compound; theory; valence band discontinuity ΔEv (positive if higher in the film) [eV]; conduction band discontinuity ΔEc (positive if higher in the film) [eV]
MgIn2S4(100) [Fd-3m] on PtS(101) [P42/mmc]; r²SCAN+rVV10 with HSE06 band edges; -1.23; -0.0674
SrHfO3(001) [Pnma] on RuSb2(110) [Pnnm], fit 2; r²SCAN+rVV10 with HSE06 band edges; -3.42; 1.80
AlGaN2(100) [Pmc21] [wurtzite (11-20)] on ZnSe(110) [F-43m]; r²SCAN+rVV10 with HSE06 band edges; -0.848; 1.20
FeP2(101) [Pnnm] on Bi2MoO6(110) [Pca21]; r²SCAN+rVV10 with HSE06 band edges; 1.83; 0.399